First-principles data

When a neutral missing N atom (VN) (site 1 of 5) in Hf8CN7 [P2/m] (32-atom cell) is calculated with r2SCAN-L, the density of states within about 0.4 eV of the Fermi energy is 0.251 states/eV per atom.
We ran MACE-MPA-0 (machine-learned potential) on Ti4TaN4 [I4/m] and found that its softest optical mode frequency at q = 0 (negative if unstable) is 108.2 cm^-1.